DFT results

Within r2SCAN+rVV10, the reaction SiH2Cl2(g) + Cl* → H* + SiHCl3(g) (exchange with a surface group; the two bonds swap partners) at a surface Ge atom on Cl-terminated Ge(110) (1.36 nm² supercell) (remark: includes the strain of a crowded layer) is found to have a zero-point correction to the activation barrier (from the adsorbed state) of -0.02 eV, a zero-point correction to the transition-state energy (relative to the separated reactants) of -0.01 eV, a zero-point correction to the adsorption energy before reaction of 0.01 eV and a zero-point correction to the reaction energy (from the separated reactants to the separated products) of -0.01 eV.